Simulation summary

ordered Cd₀.₄Zn₀.₆S (space group R3m) (+3.6% biaxial strain in the (0001) plane) was studied in Stillinger-Weber (force field), where its ΔE vs. the undeformed cell equals 26.18 meV atom⁻¹ and its mean biaxial stress (tension positive) equals 5.055 GPa. zinc arsenide (Zn₃As₂) (space group Ia3̄) (+2% biaxial strain in the (001) plane) was studied in r2SCAN, where its ΔE vs. the undeformed cell equals 3.941 meV atom⁻¹ and its mean biaxial stress (tension positive) equals 1.734 GPa. Within PW91, ordered InP₀.₅As₀.₅ (space group R3m) (-2.4% biaxial strain in the (0001) plane) (remark: doubtful: it includes the strain energy of another functional's geometry) is found to have a ΔE vs. the undeformed cell of 9.994 meV atom⁻¹. ordered W₀.₅Mo₀.₅N (space group P3̄m1) (+1% biaxial strain in the (11-20) plane) was studied in PET-OMAD-S (machine-learned potential), where its ΔE vs. the undeformed cell equals 4.087 meV atom⁻¹ and its mean biaxial stress (tension positive) equals 6.563 GPa.